Computed values

[r²SCAN] orthorhombic GdSn2 (space group No. 63): bulk resistivity times mean free path along the axis where the product is largest = 25.5 ×10⁻¹⁶ Ω m²
[r²SCAN] monoclinic AlSn4 (space group No. 13): bulk resistivity times mean free path along the axis where the product is largest = 14.7 ×10⁻¹⁶ Ω m²
[r²SCAN] rhombohedral Sc2MgAu4Zn (space group No. 166): bulk resistivity times mean free path along the axis where the product is largest = 10.7 ×10⁻¹⁶ Ω m²
[r²SCAN] orthorhombic CoNi5 (space group No. 38): bulk resistivity times mean free path along the axis where the product is largest = 9.20 ×10⁻¹⁶ Ω m², spin polarization P of the electric current = 62 %